Within DFT (r2SCAN), a Ga atom (bonded to 5 O; to 4 O without the defect; 3.49 Å from the defect) at an O vacancy (charge +2; the missing O was bonded to 3 Ga; nearest metals Ga at 1.8 Å, Ga at 2.1 Å, Ga at 2.3 Å, In at 2.8 Å and Ga at 3.3 Å) in In-Ga-Zn oxide (amorphous, 1:4:1 metal atomic ratio) (remark: such values missed their lab check; a learned potential made the glass; includes a lasting rearrangement of the glass) is found to have a nuclear quadrupole coupling constant C_Q of ⁷¹Ga of 15.1 MHz and a quadrupole asymmetry parameter η of 0.84.
An O atom (bonded to C, and to 2 Mo of the surface) of intact adsorbed CoCp(CO)2 on p(2×1)-O/Mo(110) (0.5 ML, threefold hollow) (coverage = 0.89/nm2) was studied in r2SCAN+rVV10, where its d_O-C equals 1.31 angstrom, its minimum O–Mo bond distance to the substrate equals 2.15 angstrom, its longest adsorbate–surface O–Mo bond equals 2.28 angstrom and its z − z(top heavy atom of the adsorbate-free surface) equals 0.6 angstrom.
Within DFT (PBEsol), LuPd2Si (Pnma) (r2SCAN structure, axes c < b < a) is found to have a ⟨v_F⟩ of 3.86 ×10⁵ m/s.
Within DFT (r2SCAN), an O atom (bonded to 2 In, 1 Ga and 1 Zn; 3.86 Å from the defect) at interstitial H (charge +1; as a hydroxyl; nearest metals Ga at 2.4 Å, Zn at 2.4 Å, In at 3.1 Å, Ga at 3.3 Å and Ga at 3.3 Å) in low-density a-InGaZnO₄ (ρ = 5.24 g/cm³) (remark: such values missed their lab check; a learned potential made the glass; the sign means little, as η is near 1) is found to have a ¹⁷O quadrupolar coupling constant C_Q of -2.30 MHz and a quadrupole asymmetry parameter η of 0.90.
Within DFT (r2SCAN), P on Si's site in β-Si3N4 (P63/m) (net spin 0 μB at charge -1 and 1 μB at charge -2) (remark: it has rearranged away from the named sites; one charge is never the lowest (negative U); such barriers missed their lab check, and real ones can be far lower) is found to have a classical electron capture barrier at charge -1 from the configuration coordinate diagram of 0.27 eV and a classical hole capture barrier at charge -2 from the configuration coordinate diagram of 2.10 eV.
the gas-phase reaction InMe2(CH2Ph) → InMe2 + CH2Ph was studied in a collision-limit estimate on CCSD(T)//PBE0-D3(BJ) (remark: not checked against measurements), where its upper limit of log10 k∞ (k∞ in s⁻¹) at 200 °C equals -5.2, its upper limit of log10 k∞ (k∞ in s⁻¹) at 300 °C equals -0.8 and its upper limit of log10 k∞ (k∞ in s⁻¹) at 400 °C equals 2.2.
A surface Al atom (bonded to 6 Ni and 2 Al, and to F of the adsorbate; 0.3 Å above the adsorbate-free surface's top heavy atom) beside adsorbed atomic F on bare, unpassivated (110) NiAl (coverage = 1.08/nm2) was studied in r2SCAN ΔSCF on r2SCAN+rVV10 geometries (remark: its lab check passed, but had no case like this; its calibration, in a metal, may not carry over), where its Al 2p3/2 core-level binding energy relative to E_F (calibrated against one experimental peak) equals 72.59 eV.
An ordered monolayer of the phosphonic acid C12H27O3P (R-PO(OH)2 → RPO3H* + ½ H2, R = dodecyl) on pristine (100) face of TiN (2-molecule cell, 4.48 molecules/nm²) was studied in optB88-vdW on rev-vdW-DF2 geometries (remark: not checked against measurements), where its SAM formation energy per molecule vs the unfunctionalized surface and gas-phase precursor (negative if exothermic) equals -4.63 eV.
Within r2SCAN-D4//ωB97X-D3(BJ), the gas-phase dissociative electron attachment e⁻ + ZnMe2 → ZnMe + CH3⁻ (remark: not checked against measurements) is found to have a thermodynamic threshold energy at 0 K of 3.07 eV.
Within RPBE//rev-vdW-DF2, the reaction Rh(acac)(CO)2* → Rh(acac)(CO)* + CO* on Rh(211) (acac: acetylacetonate) (remark: this method puts whole depositions too far uphill) is found to have a reaction energy for separately adsorbed reactants and products of -0.38 eV.
Within optB88-vdW//rev-vdW-DF2, the reaction SiI* → I* + Si* on Mo/Si-terminated tetragonal MoSi2(110) (remark: not checked against measurements) is found to have a reaction energy for separately adsorbed reactants and products of -0.40 eV.
Within LAK on r2SCAN geometries, an O vacancy (charge +1; the missing O was bonded to 2 Ga and 2 Zn; nearest metals Ga at 1.9 Å, Zn at 1.9 Å, Zn at 2.5 Å, Zn at 3.0 Å and Ga at 3.1 Å) in amorphous Ga-Zn-O with Ga:Zn = 1:1 (remark: not checked against measurements; a learned potential made the glass; this form is never the stable one in HSE06) is found to have a standard deviation of the full EPR spectrum due to In, Ga and H hyperfine splittings of 38.4 mT, a standard deviation σ of the entire In, Ga and H hyperfine pattern in ESR after removing the nucleus with the largest contribution of 6.5 mT and a spin PR (fraction of the ~160-atom supercell) of 0.059.